Calculations on Nb₆Si₅ (Ibam, No. 72) with r²SCAN yield an rms group velocity of electrons at the Fermi energy of 2.76 10⁵ m/s, an ω_p (E ∥ a) of 2.50 eV, a plasma frequency for light polarized along b of 2.01 eV and a c-axis plasma frequency of 2.94 eV. Calculations on SbCl₂F (Pnma, No. 62) with HSE06+D3 yield a net magnetization of 0.00 Bohr magnetons per atom. With r²SCAN, we obtain for the CoGaO₃ (201̄) surface (C2/m, No. 12) (no spin) an ionization energy of 6.31 eV. With HSE06, we obtain for calcite-type AlBO₃ (temperature: 300) a c-axis lattice thermal conductivity at 300 K from the Boltzmann transport equation with HSE06 of 40.58 W/(m K). With r²SCAN, we obtain for Li₃Ag₅Si₄P₈ (I4̄c2, No. 120) a heat of formation of -0.26 eV atom⁻¹. With r2SCAN+rVV10, we obtain for HfSeS₂ (P2₁/m, No. 11) a density ρ of 6.29 g/cm^3, a decomposition energy ΔE_d (compound minus competing phases) of 17 meV per atom and a cohesive energy (E_coh) of 5.22 eV atom⁻¹. With Boltzmann equation in PET-MAD, on a structure that the potential relaxed and DFT didn't, we obtain for Sn₃As₄ (I4̄2m, No. 121) (temperature: 300) a mean LTC at 300 K (phonon Boltzmann equation, machine-learned force field) of 8.55 W/(m K), a MLIP-BTE lattice thermal conductivity κ_L in the best-conducting direction at 300 K of 9.64 W/(m K), a lattice contribution to the thermal conductivity at 300 K, minimized over direction (Boltzmann equation, ML interatomic potential) of 8.01 W/(m K), a ratio of maximum to minimum directional lattice thermal conductivity at 300 K from the Boltzmann transport equation with a machine learning interatomic potential of 1.20, a Tr(κ_L)/3 of the isotope-pure crystal at 300 K from the phonon Boltzmann equation with an ML interatomic potential of 8.83 W/(m K) and a mean relative phonon linewidth at 300 K (BTE, machine-learning potential) of 0.50 %. With r²SCAN, we obtain for CdTi₂O₅ (Cmcm, No. 63) a high-frequency relative permittivity of 5.59, a wavenumber of the lowest optical phonon at the Γ point of 88 cm⁻¹, a highest zone-centre phonon wavenumber with the longitudinal-optical (LO) correction of 839 cm⁻¹, an average frequency of the IR-active modes of 201 cm⁻¹ and a minimum principal static dielectric constant ε_s,min of 25.4. With r²SCAN, we obtain for Sr₇LaTa₆V₂O₂₄ (R3, No. 146) a maximum local magnetic moment of 1.93 μB and a min(E_non-FM) − E_FM of -34 meV per magnetic atom. Calculations on Sc₃ON₂ (Immm, No. 71) with r²SCAN yield a density ρ of 4.42 g/cm^3, a decomposition energy ΔE_d (compound minus competing phases) of -4 meV per atom, a cohesive energy (E_coh) of 6.69 eV atom⁻¹ and a DOS at the Fermi level of 0.20 per eV per atom. With r2SCAN+rVV10, at 300 K with vibrations, we obtain for InAlN₂ (Pna2₁, No. 33) an equilibrium volume at 300 K (r2SCAN + phonons) of 12.75 Å³ per atom. With r²SCAN, we obtain for HfZr2O3 (P-62m) a cell volume per atom of 12.7 Å³ per atom. With r2SCAN, from the elastic constants, we obtain for GaAl₄N₅ (R3m, No. 160) a polycrystalline longitudinal sound velocity of 9.88 km s⁻¹, a polycrystalline shear wave velocity v_s of 5.74 km s⁻¹ and an elastic Debye temperature of 846 K. Calculations on SrFe2Si2 (I4/mmm) with r²SCAN yield a density ρ of 4.77 g/cm^3, a decomposition energy ΔE_d (compound minus competing phases) of 108 meV per atom, a cohesive energy (E_coh) of 4.35 eV atom⁻¹ and a DOS at the Fermi level of 0.34 per eV per atom. Calculations on the KCu₂SiS₂F₃ (102) surface (P4̄, No. 81) with r²SCAN yield a surface energy γ of 0.28 J/m^2. Calculations on La₄Bi₂Mn₂O₄Te (I4/mmm, No. 139) with HSE06 yield a theoretical E_gap of 1.03 eV.